When YSbO4 [P2/c] (temperature: 300) is calculated with Boltzmann equation in r²SCAN, the average lattice thermal conductivity at 300 K (r2SCAN) is 7.4 W/mK, the lattice contribution to the thermal conductivity along the least conducting axis at 300 K, calculated by solving the BTE with the r²SCAN functional is 5.63 W/mK, the anisotropy factor κ_lat(max)/κ_lat(min) at T = 300 K from the BTE with the r2SCAN meta-GGA is 1.53, the mean ratio of phonon line width to phonon frequency at 300 K (DFT-BTE, r2SCAN) is 1.50 % and the ratio of coherence conductivity κ_c to total lattice thermal conductivity κ_L at 300 K (BTE with the r2SCAN functional) is 4.31 %.
When KMn7O12 [Im-3] is calculated with r2SCAN, the formation energy from the elements is -2.05 eV per atom.